Calculations on Rb<sub>2</sub>Li<sub>3</sub>CoO<sub>4</sub> [Ibam] with PBE+U yield a formation energy of -1.79 eV/atom.
With LAK, we obtain for K<sub>2</sub>ClBr [Cm] (remark: doubtful: it includes the strain energy of another functional's geometry) a formation energy of -2.21 eV/atom.
Calculations on PtCoSi [Pm] with PBEsol yield a formation energy of -0.53 eV/atom.
Calculations on LuNaSSe [I4<sub>1</sub>md] with PET-MAD-S 1.6 (machine-learned potential) yield a formation energy of -1.97 eV/atom.
With rev-vdW-DF2, we obtain for YI3 [P-31m] a formation energy of -1.78 eV/atom. Experimentally, YI3 (R-3) has a formation enthalpy of -618.2 kJ/mol (298 K).
With PET-MAD-S 1.6+D3(BJ) (machine-learned potential), we obtain for Ag<sub>4</sub>ClI<sub>3</sub> [P3m1] a formation energy of -0.46 eV/atom.
Calculations on MoMnNi<sub>2</sub> [Pmmm] with MACE-MPA-0 (machine-learned potential) (remark: not the ground state) yield a formation energy of -0.01 eV/atom.
With r2SCAN, we obtain for PbSrTi<sub>2</sub>O<sub>6</sub> [Fm-3m] a formation energy of -3.03 eV/atom.